First-principles data

At the r2SCAN+rVV10 level, a surface Rh atom (bonded to 9 Rh, and to N of the adsorbate; 0.1 Å above the adsorbate-free surface's top heavy atom; one of 2 alike) beside intact adsorbed N2H4 on adsorbate-free Rh(111) (coverage 1.01 × 10¹⁴ cm⁻²) shows a shortest Rh–Rh bond length of 2.67 Å, a maximum Rh–Rh bond length of 2.72 Å and a surface–adsorbate Rh–N bond length of 2.13 Å.